First-principles data

[DFT-r2SCAN] L12 TiPd3 (Pm-3m), Pt substituting for Pd, 8.33% Pt: DOS near EF (about ±0.4 eV) = 0.785 states/eV per atom
[DFT-r2SCAN] CaZrCu2 (P4/mmm, tetragonal), neutral Ca antisite on the Zr site, 32-atom simulation cell: DOS near EF (about ±0.4 eV) = 0.700 states/eV per atom
[DFT-PBEsol] MoSi2-type Au2Al (I4/mmm), Ge substituting for Al, 1 in 16: DOS near EF (about ±0.4 eV) = 0.248 states/eV per atom
[r²SCAN+SOC] Zr2NiAl8 (P4/mmm, tetragonal), neutral Zr monovacancy, 33-atom simulation cell: DOS near EF (about ±0.4 eV) = 0.321 states/eV per atom
[DFT-PBEsol] VWSiC3 (Cm, monoclinic): DOS near EF (about ±0.4 eV) = 0.434 states/eV per atom
[DFT-r2SCAN] Cr4VTe8 (P-3m1, trigonal), substitutional Se on the Te site (3-fold site), 1 in every 16 substituted: DOS near EF (about ±0.4 eV) = 0.433 states/eV per atom, DOS spin polarization near EF = 63.10 %, total spin moment per cell = 26.93 Bohr magnetons, maximum atom-resolved spin moment = 3.424 Bohr magnetons
[DFT (LDA)] ordered Zr0.5Ti0.5Te2 (P2/m, monoclinic), substitutional Co on the Ti site, 1 in every 4 substituted: DOS near EF (about ±0.4 eV) = 0.520 states/eV per atom
[DFT-HSE06] Hf20MoGe11 (Amm2): DOS near EF (about ±0.4 eV) = 0.423 states/eV per atom
[HSE03] Ti4NbC3N2 (R-3m, rhombohedral), neutral Nb monovacancy, 40-atom simulation cell: DOS near EF (about ±0.4 eV) = 0.198 states/eV per atom
[DFT-r2SCAN] YCoGa5 (P4/mmm, tetragonal), substitutional Ni on the Co site, 1 in every 4 substituted: DOS near EF (about ±0.4 eV) = 0.330 states/eV per atom
[vdW-DF2] W2As3 (C2/m, monoclinic), substitutional Ir on the W site (8-fold site), 1 in every 12 substituted: DOS near EF (about ±0.4 eV) = 0.390 states/eV per atom
[DFT-r2SCAN] Co6NiCu3 (P3m1, trigonal), substitutional Mn on the Cu site (site 2 of 3), doped with 16.7% manganese: DOS near EF (about ±0.4 eV) = 0.780 states/eV per atom, DOS spin polarization near EF = -54.13 %, total spin moment per cell = 25.44 Bohr magnetons, maximum atom-resolved spin moment = 2.996 Bohr magnetons
[DFT-r2SCAN] ordered VSnS2.5Se1.5 (Pm, monoclinic): DOS near EF (about ±0.4 eV) = 0.433 states/eV per atom, DOS spin polarization near EF = 67.04 %, maximum atom-resolved spin moment = 1.303 Bohr magnetons
[DFT-r2SCAN] YRh3Cu2 (P6/mmm, hexagonal): DOS near EF (about ±0.4 eV) = 0.866 states/eV per atom
[rev-vdW-DF2] La2PtCu3Al4 (P-4m2, tetragonal), substitutional Cd on the Al site (site 2 of 3), 1 in every 16 substituted: DOS near EF (about ±0.4 eV) = 0.657 states/eV per atom
[vdW-DF3-opt2] Ti4Fe3Ni (Pmmm, orthorhombic), substitutional Zr on the Ti site (next to 8 Fe), 1 in every 16 substituted: DOS near EF (about ±0.4 eV) = 0.839 states/eV per atom
[DFT-r2SCAN] CSi2Ge (Pmn21, orthorhombic): DOS near EF (about ±0.4 eV) = 0.068 states/eV per atom, ΔE_mix vs. Pmmn CSi3 and Pmmn CGe3 = 5.886 meV per atom
[r²SCAN+D3(BJ)] Au4Ag7 (P-6m2, hexagonal), substitutional Pt on the Au site (11-fold site), 1 in every 16 substituted: DOS near EF (about ±0.4 eV) = 0.271 states/eV per atom
[DFT (LDA)] BaAuCu (P-6m2, hexagonal), substitutional Pt on the Au site, 1 in every 8 substituted (remark: doubtful): DOS near EF (about ±0.4 eV) = 0.375 states/eV per atom
[DFT-HSE06] Hf3PtAl3Ge2 (P31m, trigonal), neutral Pt antisite on the Hf site, 27-atom simulation cell: DOS near EF (about ±0.4 eV) = 0.393 states/eV per atom
[DFT-r2SCAN] Sr2RuCo3Ge4 (C222), Pb substituting for Ge (next to 4 Co), 1 in 12: DOS near EF (about ±0.4 eV) = 0.538 states/eV per atom
[DFT-PBEsol] Ba2YAg3Bi4 (P-4m2, tetragonal), neutral Ba monovacancy, 30-atom simulation cell: DOS near EF (about ±0.4 eV) = 0.346 states/eV per atom
[DFT-r2SCAN] NiZnGa (P42/mmc, tetragonal), neutral Ni antisite on the Ga site, 24-atom simulation cell: DOS near EF (about ±0.4 eV) = 0.419 states/eV per atom
[DFT (LDA)] CaPd12Sn3 (P4/mmm): DOS near EF (about ±0.4 eV) = 0.569 states/eV per atom